Computed values

Within r2SCAN, the (001) surface of BaTi18N18 (P4/mmm) is found to have a surface energy γ of 0.37 J m⁻².
Within HSE06+D3, Fe2PdS4 (P21/c) is found to have a computed direct band gap of 2.32 eV and a ρ of 4.35 g/cm3.
MoB2O6 (Cm) was studied in r2SCAN, where its ρ equals 2.68 g/cm3, its E_hull (compound itself excluded from the hull) equals 100 meV atom⁻¹ and its energy of cohesion equals 6.13 eV per atom.
Within r2SCAN, ScB (Pnma, orthorhombic) is found to have a ρ of 3.43 g/cm3, an E_hull (compound itself excluded from the hull) of 105 meV atom⁻¹, an energy of cohesion of 5.68 eV per atom and a N(E_F) of 0.35 per eV per atom.
Within r2SCAN+rVV10, Cu3VP2 (P4/nmm, tetragonal) is found to have a volume per atom of 13.6 Å³/atom.
Within r2SCAN, TiGeSi (Cmcm) is found to have a ρ of 5.40 g/cm3, an E_hull (compound itself excluded from the hull) of 57 meV atom⁻¹ and a N(E_F) of 0.23 per eV per atom.
Within HSE06, Na3ZnSnP3O12 (Cc, monoclinic) is found to have a net magnetization of 0.00 Bohr magnetons per atom.
MoNbO5F (Pm, monoclinic) was studied in r2SCAN+rVV10, where its ρ equals 4.80 g/cm3 and its energy of cohesion equals 6.04 eV per atom.
TaAgSb2Te6 (P3, trigonal) was studied in r2SCAN+rVV10 (remark: the magnetic order is undecided), where its net magnetization equals 0.01 Bohr magnetons per atom.
YCu3O3 (R-3c) was studied in r2SCAN, where its volume per atom equals 12.9 Å³/atom.
Within r2SCAN, Mn2NF (Cmmm, orthorhombic) is found to have a ρ of 4.92 g/cm3, an E_hull (compound itself excluded from the hull) of 38 meV atom⁻¹, an energy of cohesion of 4.44 eV per atom and a N(E_F) of 0.19 per eV per atom.
Within r2SCAN, Ta2MgN4 (P2/c, monoclinic) is found to have a computed band gap E_g of 1.56 eV.